At the r2SCAN with independent particles and HSE06's gap, where absorption reaches 1 per μm level, Pb2ZnO3 in Cmc21, No. 36 (remark: by direct transitions alone, 0.05 eV above the indirect gap) shows a photon energy at which the absorption coefficient reaches 1 μm⁻¹ of 3.66 eV.
At the HSE06 level, Ag2CdTiS4 in Pmn21, No. 31 shows a calculated direct band gap of 2.43 eV.
According to r2SCAN+rVV10, LiMg6Ga2AlTe9 in P2/c has a modulus of elasticity in shear of 15 GPa and a Young's modulus E of 40 GPa.
At the r2SCAN level, FeGa2N3 in I-4m2 shows a magnetic moment of 0.0 μB/atom.
At the r2SCAN level, Nb2Fe4ZnSn in R-3m, No. 166 shows a magnetic moment of 0.0 μB/atom.
At the r2SCAN+U level, FeMo2O4 in I41/amd, No. 141 (remark: the magnetic order is undecided) shows a max. atomic moment of 3.37 μB and a magnetization of 0.00 T.
At the r2SCAN level, eta-AuSn4 in Ccce, No. 68 shows a bulk modulus B0 of 61 GPa.
At the r2SCAN level, MnIr2Se4 in Fd-3m shows a modulus of elasticity in shear of 39 GPa and a Young's modulus E of 102 GPa.